Simulation summary

- lead(II) bromide [Cmce], (001) biaxial strain, ε = +3%: r2SCAN+rVV10 maximum first-shell bond length around bromine 3.066 Å, (001) out-of-plane strain -3.534 %